Simulation summary

Q: What does PET-MAD-S 1.6 (machine-learned potential) give for Au3NbSe4 [P-43m]?
A: The bulk modulus is 44 GPa.

Q: What does PET-OMat-S (machine-learned potential) give for Zr2Hf2CN3 [Pmm2]?
A: The volume is 12.1 Å³/atom.

Task: estimate the optB88-vdW result for ZrV3C4 [Pmmm].
Answer: density of states within about 0.2 eV of the Fermi level 0.498 states/eV per atom

Task: estimate the DFT-r2SCAN result for CdBeSeTe [Pmm2].
Answer: static dielectric constant 10.1